{"formula": "Mo2VWO8", "sg": "Pmmm", "xc": "r2SCAN", "remark": "doubtful", "largest local magnetic moment (spin contribution) [Bohr magnetons]": 1.497}
{"formula": "Bi4NiPdCs4", "sg": "C2/m", "xc": "PET-OMat-S (machine-learned potential)", "bulk modulus [GPa]": 12}